tetragonal RbNbAsO5Cl (P4/nmm), niobium-site molybdenum, 1 of 4 replaced
functional: vdW-DF-cx
net spin moment of the cell: 1 μB
largest spin moment on one atom: 0.754 μB

orthorhombic Sr2Pd5Au5 (Pmmm), gold-site silver (12-fold site), 1 of 10 replaced
functional: r2SCAN
substitution energy: 0.3 eV

rhombohedral ordered Cd0.2Hg0.8Se0.4Te0.6(11-20) slab (R3m), 6.8 Å thick film
functional: TASK
theoretical smallest direct gap: 1.432 eV

Sr2Au3Zn4Sn (P-4m2), neutral Zn vacancy (site 2 of 3), 30-atom cell, from the pure elements
functional: optPBE-vdW
remark: doubtful: it includes the strain energy of another functional's geometry
defect formation energy: 0.6 eV

tetragonal Cs2YbCl4 (I4/mmm)
functional: HSE06
remark: 4f levels left out
theoretical band gap: 6.4 eV

Ruddlesden-Popper Sr2HfO4
functional: SevenNet-0 (machine-learned potential)
volume: 16 Å³/atom

monoclinic Y4BiAs2Se (P2/m), neutral arsenic vacancy defect (site 2 of 2), 32 atoms per supercell, pure elements as reference
functional: r2SCAN+D3(BJ)-ATM
defect formation energy: 4.5 eV

orthorhombic Ba2CaO3 (Immm)
functional: PBEsol
volume: 18 Å³/atom

tetragonal Mg5Ni (P4/mmm)
functional: r2SCAN+rVV10
volume: 19 Å³/atom

monoclinic Mo3Re2S7Te3 (Cm), nanosheet, layer number N = 1
functional: r2SCAN+D3(BJ)
theoretical band gap: 0.3 eV

cubic AuCuSi (F-43m)
functional: PBEsol
lowest optical phonon at the zone centre (negative if imaginary): 131.1 cm⁻¹

tetragonal Rh4InSn6 (I-42m)
functional: r2SCAN
theoretical band gap: 0.0 eV

Cu2ZrS3, neutral sulfur vacancy defect (next to 2 Cu and 2 Zr) in a sheet, 36 atoms per supercell
functional: LDA
ionization energy: 5.5 eV

tetragonal Ba5Ca (P4/mmm), neutral barium vacancy defect (next to 8 Ba), in the calcium-rich limit, using a cell of 24 atoms
functional: PET-MAD-S 1.6 (machine-learned potential)
defect formation energy: 0.9 eV

H2MnPCO6 (C2/m), Si substituting for P, 1 in 4
functional: r2SCAN+rVV10
remark: doubtful: it includes the strain energy of another functional's geometry
substitution energy: -0.4 eV

rhombohedral NbMo6 (R-3)
functional: MACE-MPA-0 (machine-learned potential)
lowest optical phonon at the zone centre (negative if imaginary): 160.0 cm⁻¹

V8Cr3W (C2/m)
functional: SevenNet-l3i5 (machine-learned potential)
energy of formation: -0.1 eV/atom

monoclinic ordered ZrSe1.5Te0.5 (C2/m), nanosheet, layer number N = 1
functional: r2SCAN+D3(BJ)
energy of formation: -1.4 eV/atom

monoclinic ordered Sr0.2Ca0.8O (C2/m)
functional: HSE06
lattice constant a: 11.43 Å
lattice constant b: 3.442 Å
lattice constant c: 8.453 Å
density: 3.762 g/cm³
mean distance to the nearest neighbour: 2.380 Å
β of the conventional cell: 119.5 °

monoclinic CuSO3 (C2/m), oxygen-site selenium (2-fold site), 1 of 18 replaced
functional: LDA+U
net spin moment of the cell: 0.000 μB
largest spin moment on one atom: 0.560 μB

monoclinic Pb4SnSTe4(010) slab (Cm), 9.1 Å thick film
functional: PBEsol
ionization energy: 4.7 eV

hexagonal Ca2Cu3Al (P63/mmc)
functional: HSE06
theoretical band gap: 0.0 eV

monoclinic Y3Fe7Co2 (C2/m), cobalt-site platinum, 1 of 6 replaced
functional: HSE12s
density of states within about 0.4 eV of the Fermi level: 0.470 states/eV per atom
spin polarisation near the Fermi level: -35.76 %
net spin moment of the cell: 57.72 μB
largest spin moment on one atom: 3.152 μB

orthorhombic ordered W0.5Mo0.5Se0.5Te1.5 (Pmn21), nanosheet, layer number N = 1
functional: rVV10
cleavage energy: 0.5 J/m2